Compound; Space group; Method; Remark; Maximum zone-center phonon frequency (no LO-TO splitting) [cm^-1]
NbKS3; Amm2; vdW-DF3-opt1; without LO-TO splitting; 425